hybrid DFT (HSE06) gives Al₂Rb₂P₂S₉ (space group Pmn2₁, No. 31) a computed E_gap of 3.7 eV.
hybrid DFT (HSE06) predicts that Sr₆Se₅ (space group C2/m, No. 12) has a computed E_gap of 0.7 eV.